At the DFT (PBE) level, orthorhombic iron diselenide(010) surface (t$_{film}$ = 11.6 Å) (remark: doubtful) shows a workfunction of 4.92 eV.
At the r2SCAN meta-GGA level, neutral N in an interstitial position in MoSi$_{4}$W in Cmme (calculated in a cell of 36 atoms) shows an average DOS within approximately ±0.4 eV of the Fermi level of 0.136 states/eV per atom.
According to DFT (PBE), the (110) surface of WSiO4 in I41md (6.5 Å film) (remark: doubtful: it includes the strain energy of another functional's geometry) has a specific surface energy of 1.11 J m⁻².
At the PET-OMat-S (machine-learned potential) level, B$_{2}$Ga$_{2}$P$_{3}$Sb in Fmm2 shows a Voigt–Reuss–Hill shear modulus of 57.48 GPa, a polycrystalline Young's modulus (Hill) of 143.5 GPa, a highest zone-center phonon frequency of the computed cell of 635.3 cm-1, a mixing enthalpy with respect to P$\bar{4}$m2 GaBP$_{2}$ and P$\bar{4}$m2 GaBSb$_{2}$ of 46.64 meV atom⁻¹, a polycrystalline Poisson's ratio ν (Hill average) of 0.249 and a Vickers hardness predicted by an empirical model of 8.680 GPa.
According to r2SCAN meta-GGA, WMoS2Te2 in Cm has a calculated smallest valence-to-conduction band gap at the same k-point of 1.423 eV.
At the r2SCAN meta-GGA level, Si3CGe2 in Imm2 (remark: doubtful: it includes the strain energy of another functional's geometry) shows an E$_{f}$ of 0.17 eV/atom.
At the rev-vdW-DF2 level, PdRb$_{2}$Te$_{2}$(100) surface in Immm (t$_{film}$ = 5.9 Å) (remark: doubtful: it includes the strain energy of another functional's geometry) shows a specific surface energy of 0.58 J m⁻².
According to PET-OMAD-S (machine-learned potential), neutral Mo on the Se site (next to 3 Ta) in MoSe$_{4}$Ta in P$\bar{6}$m2 (24-atom cell, chemical potentials of the pure elements) (remark: doubtful: it includes the strain energy of another functional's geometry) has a formation enthalpy of 4.37 eV.
At the DFT (PBE) level, scotlandite (lead sulphite) shows a static dielectric constant κ of 44.8. In experiments on PbSO3 (phase not stated), the static permittivity is 17.9.
At the DFT (PBEsol) level, tetragonal perovskite lead(II) titanate shows a calculated widest band gap in the vicinity of the Fermi level of 1.647 eV and a calculated electronic gap between occupied and empty levels of 1.647 eV.
According to revPBE, the (10$\bar{1}$0) face of palladosilicide (dipalladium silicide) (t$_{film}$ = 16.8 Å) has a workfunction of 4.44 eV. As measured, Pd2Si (P-62m) has a work function of 5.1 eV (approximate mid-value of reported values).
According to WC, face-centered cubic copper(110) surface (t$_{film}$ = 5.0 Å) (remark: doubtful: it includes the strain energy of another functional's geometry) has a specific surface energy of 1.91 J m⁻². In the lab, Cu (Fm-3m) shows a mean surface energy of 1.67 J/m² (near melting point).
At the DFT (PBE) level, δ-Al$_{3}$Ni$_{2}$ shows an average DOS within approximately ±0.2 eV of the Fermi level of 0.269 states/eV per atom.
At the DFT (PBEsol) level, Co substituting for Fe in FeNi3B4 in Pm (1 in 4) shows a cell parameter a of 3.904 Å, a b-axis lattice constant of 2.967 Å, a unit-cell edge length c of 5.653 Å, a ⟨d$_{NN}$⟩ (dopant site, 7-fold coordination) of 2.109 Å and a relative change in volume per atom of -0.097 %.
According to DFT (PBE), α-tungsten silicide(001) surface (t$_{film}$ = 7.9 Å) has a specific surface energy of 2.44 J m⁻².
At the PBE0@PBE level, wurtzite aluminium arsenide(11$\bar{2}$0) surface (t$_{film}$ = 4.0 Å) shows an E$_{vac}$ − E$_{CBM}$ of 3.08 eV. Experimentally, AlAs (F-43m) has an electron affinity of 3.5 eV (300 K).
According to HSE06@PBE, a neutral Ga-site vacancy (3-fold site) in AsGa$_{3}$N$_{2}$ in Cmc2$_{1}$ (calculated in a cell of 36 atoms) has a calculated widest band gap in the vicinity of the Fermi level of 0.760 eV, a calculated electronic gap between occupied and empty levels of 0.542 eV, a total magnetic moment per cell of 0.999 Bohr magnetons and a maximum atom-resolved spin moment of 0.143 Bohr magnetons.
At the HSE06@PBE level, B$_{2}$NP(11$\bar{2}$0) surface in P3m1 (t$_{film}$ = 5.8 Å) shows a calculated smallest valence-to-conduction band gap at the same k-point of 1.838 eV.
At the DFT (PBEsol) level, a Pb dopant on an Al site (site 2 of 2) in D022 niobium trialuminide (on 1 of 27 sublattice sites) (remark: doubtful: the average over energy may be far from the value at the Fermi level itself, and can even change the other way) shows an average DOS within approximately ±0.4 eV of the Fermi level of 0.171 states/eV per atom.
According to DFT-LDA, a neutral P-site vacancy (next to 1 Al and 3 B) in AlB$_{2}$InP$_{4}$ in R3m (calculated in a cell of 32 atoms) has an average DOS within approximately ±0.4 eV of the Fermi level of 0.135 states/eV per atom.
At the rSCAN level, Al$_{2}$PSb(11$\bar{2}$0) surface in R3m (t$_{film}$ = 4.1 Å) shows an E$_{vac}$ − E$_{CBM}$ of 3.73 eV.
According to DFT (PBEsol), the (10-10) surface of wurtzite CdTe in P63mc (15.9 Å film) has an E$_{vac}$ − E$_{CBM}$ of 4.15 eV. Experimentally, CdTe (cubic, F-43m) has an electron affinity of 4.4 eV.
According to PBE+D3(BJ), an ultrathin sheet of TaTe$_{2}$ (tantalum(IV) telluride) in P6$_{3}$mc (4-layer stack) has an energy of cleavage of 0.70 J m⁻².
At the PW91 level, Cu$_{2}$NiSn(100) surface in Pmmn (t$_{film}$ = 6.4 Å) (remark: doubtful: it includes the strain energy of another functional's geometry) shows a specific surface energy of 1.16 J m⁻².